formula	space group	system	functional	remark	result
monoclinic Cd1 Cu2 O4 Sn1	C2/m	+2% biaxial strain in the (001) plane, other dimensions held	SCAN	-	calculated E_g^dir 0.436 eV
orthorhombic In1 Li3 S2	Cmme	-	DFT (PBEsol)	-	density ρ 2.196 g/cm³; mean distance to the closest neighbouring atom 2.361 angstrom; a-axis length 6.985 angstrom; cell length b 9.104 angstrom; length of lattice vector c 9.501 angstrom; average first-shell bond length around the S site 2.348 angstrom
Hf1 S2 Se6 Sn3	-	atomically thin sheet, -0.75% biaxial strain in its plane	r2SCAN meta-GGA	-	ionization potential 6.42 eV
monoclinic Al2 As1 Ga2 P3	Pm	+1.2% biaxial strain in the (100) plane	DFT (PBEsol)	-	lowest ω_opt(Γ) (< 0 if imaginary) 74.64 1/cm
tetragonal Hf1 O6 Pb2 Sn1	P4/mmm	-	MACE-MPA-0 (machine-learned potential)	-	lowest ω_opt(Γ) (< 0 if imaginary) -139.4 1/cm
orthorhombic Nb1 O6 Rb2 Ta1	Pmm2	-	SevenNet-l3i5 (machine-learned potential)	-	cell volume per atom 14.1 Å³/atom
tetragonal Co3 Cu1	I4/mmm	-	EAM (force field)	-	cell volume per atom 11.3 Å³/atom
orthorhombic Mn3 O8 Se1 Sn1	Fdd2	-	PBE+U	-	a-axis length 5.287 angstrom; cell length b 10.02 angstrom; length of lattice vector c 27.62 angstrom
trigonal Cr1 N3 Nb1 Ti1	P3m1	-3% biaxial strain in the (0001) plane, other dimensions held	DFT (PBEsol)	-	magnetization M 0.34 Bohr magnetons per atom
tetragonal Co2 Rh2 Ru1	I4/mmm	-	DFT (PBE)	-	magnetization M 0.75 Bohr magnetons per atom
HfZrO4	Pmmn	+1.6% biaxial strain in the (001) plane	DFT (PBE)	-	cell volume per atom 11.7 Å³/atom
monoclinic Mo1 Nb1 Si6 Ti1	P2	+1.2% biaxial strain in the (001) plane	DFT (PBEsol)	-	average DOS within approximately ±0.2 eV of the Fermi level 0.335 states/eV per atom; E(ε) − E(0) 5.332 meV per atom; mean in-plane stress (negative in compression) 5.280 GPa
hexagonal N8 Si3 Zr3	P-6	-	BLYP	doubtful: it includes the strain energy of another functional's geometry	ΔE_f -1.27 eV per atom
monoclinic ordered Si0.5Sn0.5	Cm	-	PET-OMat-S (machine-learned potential)	-	cell volume per atom 27.5 Å³/atom
trigonal Bi5 Sb1 Te6	P3m1	+1.5% biaxial strain in the (0001) plane	PET-MAD-S 1.6+D3(BJ) (machine-learned potential)	-	E(ε) − E(0) 2.273 meV per atom; mean in-plane stress (negative in compression) 0.683 GPa
rhombohedral ordered Mg0.75Zn0.25Se	R-3m	-	DFT (PBEsol)	-	a-axis length 3.823 angstrom; length of lattice vector c 37.45 angstrom; density ρ 4.772 g/cm³; mean distance to the closest neighbouring atom 2.692 angstrom
orthorhombic Cu1 O1 Sc1 Te1	Pmm2	-	MACE-MPA-0 (machine-learned potential)	doubtful: it relaxed to a cell whose proportions differ from the given one's by over 8%; without LO-TO splitting	highest optical phonon frequency at Γ 419 1/cm
tetragonal Bi1 Sb5 Tl6	P-4m2	-	DFT (PBE)	-	cell volume per atom 39.9 Å³/atom
trigonal Hf2 Se3 Te3 Zr1	P3m1	+1% biaxial strain in the (0001) plane	LDA+SOC	-	average DOS within approximately ±0.2 eV of the Fermi level 0.245 states/eV per atom
trigonal C1 Ge5 Si4 Sn2	P3m1	-	r2SCAN meta-GGA	-	cell volume per atom 21.8 Å³/atom
rhombohedral H2 O3 Sn2	R-3	-	r2SCAN+D3(BJ)	doubtful: the cells may differ in a second way, such as a distortion that only some of them made, so their differences needn't come from the stated change	direction-averaged hole mass m_h (harmonic mean) 1.498 m_e
CdHgSn2S4	P3m1	-	r2SCAN meta-GGA	-	ΔE_f -0.31 eV per atom
orthorhombic In2 N5 Sc2 Y1	Imm2	-	DFT-LDA	doubtful: it includes the strain energy of another functional's geometry	ΔE_f -1.32 eV per atom
trigonal lanthanum oxyselenide	P-3m1	-3% biaxial strain in the (0001) plane	DFT (PBEsol)	without LO-TO splitting	highest optical phonon frequency at Γ 404 1/cm
orthorhombic Nb1 Si2 Zr1	Pmmm	-	PET-OMAD-S (machine-learned potential)	without LO-TO splitting	highest optical phonon frequency at Γ 398 1/cm
α-boron	R-3m	+1.5% uniaxial strain along [1-100]	DFT-LDA	without LO-TO splitting	highest optical phonon frequency at Γ 1191 1/cm
monoclinic Ba2 Ge4 Ni5	C2/m	-1.6% biaxial strain in the (010) plane	DFT (PBEsol)	-	average DOS within approximately ±0.4 eV of the Fermi level 0.585 states/eV per atom; E(ε) − E(0) 4.843 meV per atom; mean in-plane stress (negative in compression) -2.685 GPa
trigonal As3 In6 P2 Sb1	P3m1	+1% biaxial strain in the (0001) plane	r2SCAN meta-GGA	-	calculated VBM–CBM gap 0.00 eV
Sn2Si3C5	R3m	-	DFT-LDA	-	calculated VBM–CBM gap 0.00 eV
hexagonal Cd1 Pd1	P-6m2	-	revPBE	-	Debye temperature derived from elastic moduli 197.4 K
rhombohedral Cl3 Cs2 Ge1 I3	R3m	-	DFT (PBE)	-	cell volume per atom 41.4 Å³/atom
tetragonal Al1 In2 Sb3	I-4m2	-	PW91	-	calculated VBM–CBM gap 0.19 eV